First-principles data

According to r²SCAN shifted to the HSE06 gap, Pr3UO6Cl3 (P6_3/m, #176) has a refractive index perpendicular to the c axis at 589 nm of 2.14 and a refractive index along the c axis at 589 nm of 2.19.